formula & space group & method & remark & K/μ & longitudinal acoustic velocity [km s⁻¹] & v$_{t}$ [km s⁻¹] & mean sound speed [km s⁻¹] & T$_{Debye}$ [K] & minimum lattice thermal conductivity κ$_{min}$ [W m-1 K-1] \\
\hline
Ba7Ga4Sb9 & Pmmn & r2SCAN+rVV10 & metallic, and in good metals electrons carry most of the heat & 2.10 & 3.20 & 1.73 & 1.93 & 175 & 0.35 \\
Sc4PS2 & Cmcm & DFT-r2SCAN & metallic, and in good metals electrons carry most of the heat & 2.01 & 6.93 & 3.79 & 4.23 & 475 & 1.1 \\